Calculated properties

- In7Pt4La3 in C2/m, monoclinic: r2SCAN+rVV10 volumetric elastic modulus 98 GPa, shear modulus 30 GPa, E 82 GPa